Computed values

Within HISS, silver on the zirconium site in monoclinic ZrO2 (net magnetization 1 μB (q = 0), 0 μB (q = -1)) (remark: one charge is never the lowest (negative U); the same atoms are lower as another defect; such barriers missed their lab check, and real ones can be far lower) is found to have a height of the crossing point above the initial-state minimum in the configuration coordinate diagram, electron capture at q = 0 of 1.61 eV and a Marcus barrier height for electron trapping at the defect with charge 0 of 1.45 eV.